Calculated properties

[PET-MAD-S 1.6 (machine-learned potential)] TlIF₆ (space group No. 166): VRH shear modulus G = 6.77 GPa, Young's modulus (Voigt–Reuss–Hill average) = 18.00 GPa, elastic stiffness coefficient c11 = 34.13 GPa, elastic stiffness coefficient c12 = 13.72 GPa, elastic stiffness coefficient c13 = 9.36 GPa, elastic stiffness coefficient c33 = 27.93 GPa
[MACE-MPA-0 (machine-learned potential)] In₃WHf₄ (space group No. 123): VRH shear modulus G = 42.92 GPa, Young's modulus (Voigt–Reuss–Hill average) = 113.9 GPa, elastic stiffness coefficient c11 = 169.2 GPa, elastic stiffness coefficient c12 = 78.17 GPa, elastic stiffness coefficient c13 = 97.99 GPa, elastic stiffness coefficient c33 = 115.0 GPa
[PET-OMat-S (machine-learned potential)] Co5Al (space group P4/mmm): VRH shear modulus G = 74.07 GPa, Young's modulus (Voigt–Reuss–Hill average) = 195.0 GPa, elastic stiffness coefficient c11 = 255.7 GPa, elastic stiffness coefficient c12 = 100.3 GPa, elastic stiffness coefficient c13 = 170.0 GPa, elastic stiffness coefficient c33 = 200.8 GPa
[GAM] GaAlCu₂O₄ (space group No. 166): VRH shear modulus G = 62.73 GPa, Young's modulus (Voigt–Reuss–Hill average) = 164.3 GPa, elastic stiffness coefficient c11 = 237.0 GPa, elastic stiffness coefficient c12 = 75.26 GPa, elastic stiffness coefficient c13 = 69.36 GPa
[PET-MAD-S 1.6 (machine-learned potential)] CuGeSiP₃ (space group No. 9): VRH shear modulus G = 45.10 GPa, Young's modulus (Voigt–Reuss–Hill average) = 114.4 GPa, highest Γ-point phonon frequency of the simulation cell = 464.0 cm-1, energy measured from that of the Cm ordering with an unlike-pair fraction of 71% = 1.445 meV atom⁻¹, Poisson's ratio (Voigt–Reuss–Hill average) = 0.268, polycrystalline longitudinal sound velocity = 6.085 km/s
[PBEsol] copper(I) perrhenate (CuReO₄) (space group No. 110): VRH shear modulus G = 11.71 GPa, Young's modulus (Voigt–Reuss–Hill average) = 32.29 GPa, elastic stiffness coefficient c11 = 57.90 GPa, elastic stiffness coefficient c12 = 28.60 GPa, elastic stiffness coefficient c13 = 42.49 GPa
[EAM (force field)] CuAg₉ (space group No. 83): VRH shear modulus G = 33.14 GPa, Young's modulus (Voigt–Reuss–Hill average) = 90.40 GPa, elastic stiffness coefficient c11 = 145.8 GPa, elastic stiffness coefficient c12 = 86.49 GPa, elastic stiffness coefficient c13 = 99.63 GPa, elastic stiffness coefficient c33 = 133.7 GPa
[SevenNet-l3i5+D3(BJ) (machine-learned potential)] H₂InCl₅ (space group No. 1): VRH shear modulus G = 3.52 GPa, Young's modulus (Voigt–Reuss–Hill average) = 8.86 GPa, Poisson's ratio (Voigt–Reuss–Hill average) = 0.257